First-principles data

* AlGaInO₆Sc (R3): PBE ΔH_mix relative to In₂AlGaO₆ (R3) and Sc₂AlGaO₆ (R3) 7.830 meV per atom